Tl<sub>2</sub>U<sub>3</sub>NpO<sub>12</sub> (R-3m) was studied in r2SCAN+U, where its width of the fully spin-polarized energy window below the VBM equals 0.96 eV and its width of the fully spin-polarized energy window above the CBM equals 0.01 eV. Within r2SCAN, BaVS<sub>3</sub> (Cc) is found to have a width of the fully spin-polarized energy window below the VBM of 0.77 eV and a width of the fully spin-polarized energy window above the CBM of 0.19 eV. Within r2SCAN+rVV10, C<sub>20</sub>H<sub>18</sub>N<sub>4</sub>NiO<sub>6</sub> (P-1) is found to have a width of the fully spin-polarized energy window below the VBM of 0.04 eV and a width of the fully spin-polarized energy window above the CBM of 0.11 eV. Within r2SCAN, Am2Ti2O7 (Cmc21) is found to have a width of the fully spin-polarized energy window below the VBM of 2.25 eV and a width of the fully spin-polarized energy window above the CBM of 0.66 eV.